Compound	Space group	Case	Theory	Volume [Å3/atom]
AlBN2	Pm	under biaxial strain of +2.4% in the (001) plane	DFT (LDA)	9.3